Calculated properties

Crystal; Space group; Case; Method; Result
fluorite SiO₂; -; -; PBEsol; energy relative to the P3121 phase 1085 meV/atom
ordered Ge₀.₅Si₀.₅O₂; C2; -4.5% uniaxial deformation along [001], cell otherwise fixed; PBE+D3; "E_strained − E_unstrained 7.471 meV/atom; uniaxial stress σ (positive in tension) -3.741 GPa"